At the r2SCAN level, Sc-doped wurtzite GaN with Sc on 41.7% of cation sites ((0001) film, in-plane biaxial strain +2%, a single quasi-random Ga28Sc20N48 configuration) (remark: the same calculation in HSE06 missed its lab check) shows a calculated electronic band gap (counting any defect levels) of 2.71 eV.